Calculated properties

MoGe₂ (space group P6₂22) by PBEsol => shear modulus μ 115 GPa, Young's modulus E 285 GPa
In₂ZnGeN₄ (space group I-42m) by r2SCAN+rVV10 => shear modulus μ 71 GPa, Young's modulus E 186 GPa
Sn₃Zr₅S (space group P6₃/mcm) by r²SCAN => shear modulus μ 75 GPa, Young's modulus E 187 GPa
AlZrHf₂N (space group Cmcm) by r²SCAN => shear modulus μ 105 GPa, Young's modulus E 258 GPa